Simulation summary

tetragonal AgAlSe<sub>2</sub>(110) with a monoclinic TaAs<sub>2</sub>(20-1) overlayer was studied in r2SCAN+rVV10 (remark: this method failed a lab check: work of separation), where its ideal work of separation equals 0.94 J/m^2.
an AlSb/In<sub>0.3125</sub>Al<sub>0.25</sub>Ga<sub>0.4375</sub>As<sub>0.125</sub>Sb<sub>0.875</sub> heterostructure, strained to AlAs<sub>0.125</sub>Sb<sub>0.875</sub> (001) was studied in HSE06 + spin-orbit coupling, where its conduction band discontinuity ΔE<sub>c</sub> (positive if higher in In<sub>0.3125</sub>Al<sub>0.25</sub>Ga<sub>0.4375</sub>As<sub>0.125</sub>Sb<sub>0.875</sub>) equals -0.408 eV, its valence band discontinuity ΔE<sub>v</sub> (positive if higher in AlSb) equals -0.343 eV, its theoretical band gap E<sub>g</sub> of AlSb equals 1.445 eV and its theoretical band gap E<sub>g</sub> of In<sub>0.3125</sub>Al<sub>0.25</sub>Ga<sub>0.4375</sub>As<sub>0.125</sub>Sb<sub>0.875</sub> equals 0.694 eV.